DFT results

Within hybrid DFT (HSE06), ordered Mg0.5Cd0.5Te (space group Pmn21) is found to have a ρ_calc of 4.714 g/cm^3 and an average nearest-neighbor distance of 2.806 Å.

Ba2BiCl (space group R-3m) was studied in PET-OMAD-S (machine-learned potential), where its C44 equals 13.17 GPa, its polycrystalline Poisson's ratio ν (Hill average) equals 0.274, its aggregate compressional wave velocity V_P equals 2.353 km/s, its shear sound speed (polycrystalline) equals 1.313 km/s and its Debye temperature from elastic constants equals 128.0 K.

ordered InAlSb0.5P2.5 (space group I-4m2) was studied in r2SCAN+SOC, where its calculated bandgap energy equals 0.00 eV.

TbMn4Au (space group F-43m) was studied in DFT (PBEsol) (remark: not the ground state), where its magnetic moment equals 2.15 Bohr magnetons per atom.

Within hybrid DFT (HSE06), La2WO6 (space group C2/m) is found to have a calculated lowest direct bandgap of 3.130 eV.

Within SevenNet-0 (machine-learned potential), MoSn2 (space group Fddd) is found to have a min. optical phonon freq. at Γ (imag. as negative) of 26.71 cm⁻¹.

Within BEEF-vdW, KRhBr6 (space group R-3) is found to have a formation energy from the elements of -0.74 eV/atom.

Within DFT (PBEsol), BaFeO2H (space group P4/mmm) (↑↑↓ spin order) is found to have an average nearest-neighbor distance of 2.085 Å.

Rb2K2AgAuP2 (space group Pm) was studied in DFT (PBEsol), where its calculated bandgap energy equals 0.98 eV.

Within DFT (r2SCAN), CoNi5O8 (space group F-43m) is found to have a density of states within about 0.4 eV of the Fermi energy of 0.788 states/eV per atom, a spin polarization P close to the Fermi level of 26.23 % and a largest atomic spin magnetic moment of 2.406 Bohr magnetons.

Within vdW-DF3-opt2, TiPtPb (space group F-43m) is found to have a bulk modulus B_0 of 131 GPa.

ordered MoReS3.5Te0.5 (space group Pm) was studied in DFT (LDA), where its density of states within about 0.4 eV of the Fermi energy equals 0.458 states/eV per atom.

Within rVV10, Hg2ZnSe3 (space group P-3m1) (remark: doubtful: it includes the strain energy of another functional's geometry) is found to have a formation energy from the elements of -0.13 eV/atom.

Within mBJ, Zn4GaAlO7 (space group P63/mmc) is found to have a m_e* of 0.42 m₀.

Within PBEsol+D3(BJ), C14H14N4Se6 (space group P-1) is found to have a density of states within about 0.4 eV of the Fermi energy of 0.135 states/eV per atom.

MgGeN2 (space group R-3m) (+1% uniaxial strain along [1-100]) was studied in DFT (PBEsol), where its cell volume per atom equals 9.5 Å3/atom.

LaMoN3 (space group Ama2) was studied in hybrid DFT (HSE06), where its lowest photon energy hν with α ≥ 10 μm⁻¹ equals 2.880 eV, its reflectance at 589 nm equals 25.49 %, its n at 589 nm equals 3.038, its Im(ñ) at 589 nm equals 0.071, its n at 193 nm equals 2.410 and its Im(ñ) at 193 nm equals 1.715.

VCo2 (space group Immm) (lattice fixed to that of VPt2) was studied in optB88-vdW (remark: doubtful), where its density of states within about 0.2 eV of the Fermi energy equals 1.754 states/eV per atom, its mean carrier speed at the Fermi energy equals 2.066 10⁵ m/s, its spin polarization P close to the Fermi level equals -43.02 % and its largest atomic spin magnetic moment equals 1.351 Bohr magnetons.

InV4Cu3O12 (space group Im-3) was studied in DFT (r2SCAN), where its formation energy from the elements equals -1.94 eV/atom.

Within hybrid DFT (HSE06), Ba2AuO2Br (space group R-3m) is found to have a formation energy from the elements of -2.13 eV/atom.

Within DFT (r2SCAN), WCo2 (space group Fd-3m) (spin-unpolarized) is found to have a calculated bandgap energy of 0.00 eV.

Within rSCAN, ordered VSe0.25Te1.75 (space group P3m1) (lattice fixed to that of Mo4SeTe7) is found to have a density of states within about 0.4 eV of the Fermi energy of 0.297 states/eV per atom, a spin polarization P close to the Fermi level of 14.89 % and a largest atomic spin magnetic moment of 1.202 Bohr magnetons.

YAgTeSe (space group P2/m) was studied in HSEsol, where its calculated lowest direct bandgap equals 1.354 eV.

Fe3B (space group Pnma) (+0.5% uniaxial deformation along [001]) was studied in MACE-MPA-0 (machine-learned potential), where its cell volume per atom equals 9.8 Å3/atom.

Li2BeSiTe4 (space group Ama2) was studied in DFT (PBEsol), where its cell volume per atom equals 27.0 Å3/atom.

Within HSE06+D3, C6I2N4S2 (space group P21/c) (under an applied pressure of 6 GPa) is found to have a calculated bandgap energy of 0.96 eV.

Within DFT (PBEsol), CdGeTeO6 (space group P312) is found to have a C33 of 146.0 GPa, a C44 of 39.07 GPa, a polycrystalline Poisson's ratio ν (Hill average) of 0.313, an aggregate compressional wave velocity V_P of 5.735 km/s, a shear sound speed (polycrystalline) of 2.992 km/s and a Debye temperature from elastic constants of 434.8 K.

Within SevenNet-0 (machine-learned potential), SmInTeSe (space group R3m) is found to have a cell volume per atom of 32.6 Å3/atom.

Within DFT (r2SCAN), Ru2PtAl4 (space group R-3m) is found to have a bulk modulus B_0 of 177 GPa.

Within DFT (PBEsol), ordered Ba1.5Sr0.5MnO3 (space group C2) is found to have a cell volume per atom of 16.1 Å3/atom.

Within PET-OMat-S (machine-learned potential), V6WMn (space group Cmmm) is found to have a formation energy from the elements of -0.08 eV/atom.

Within DFT (PBEsol), BeZrIrAl (space group P42/mmc) is found to have a cell volume per atom of 15.0 Å3/atom.